According to r²SCAN+rVV10, a surface Ni atom (bonded to 6 Al and 4 Ni, and to S of the adsorbate; 0.1 Å above the adsorbate-free surface's top heavy atom) beside intact adsorbed H2S on clean (110) surface of NiAl (areal coverage of 1.08 per square nanometer) has a d$_{min}$(Ni–Al) of 2.51 Å, a longest Ni–Al bond length of 2.54 Å, a shortest Ni–Ni bond of 2.90 Å, a Ni-Ni bond length (max) of 2.95 Å and a Ni–S bond length to the adsorbate of 2.26 Å.
According to r²SCAN+rVV10, a surface W atom (bonded to 10 W, and to N of the adsorbate; 0.1 Å above the adsorbate-free surface's top heavy atom; one of 2 alike) beside the adsorbed product of the step SiMe3(NMe2) → SiMe3* + NMe2* on bare (110)-oriented tungsten surface (areal coverage of 0.88 per square nanometer) (remark: the product may have lower forms) has a shortest W–W bond of 2.69 Å, a W-W bond length (max) of 3.22 Å and a W–N bond length to the adsorbate of 2.21 Å.
At the PBE0-D3(BJ)//ωB97X-D3(BJ) level, the gas-phase dissociative electron attachment e⁻ + La(SiH3)Cl2 → LaCl2 + SiH3⁻ (remark: not checked against measurements) shows a 0 K thermochemical threshold energy of 1.00 eV.
According to LAK with a full core hole on r²SCAN geometries, an O atom (neighbours Ga at 1.80 Å (which has 5 O), Zn at 1.94 Å (4 O), In at 2.08 Å (6 O)) in amorphous indium gallium zinc oxide with an atomic ratio of In:Ga:Zn = 2:1:2 (quenched structure 2, no defects, broadening of 1 eV, energy axis shifted so the ZnO peak matches experiment) (remark: such values missed their lab check; a learned potential made the glass) has an E$_{onset}$ (O K-edge, σ = 0.25 Mb) of 532.45 eV, a center of gravity of the O K-edge absorption from 528 to 548 eV of 538.51 eV, an oxygen K-edge absorption peak energy (1st of 2 peaks) of 534.5 eV and an O K-edge absorption peak energy (2nd of 2 peaks) of 537.9 eV.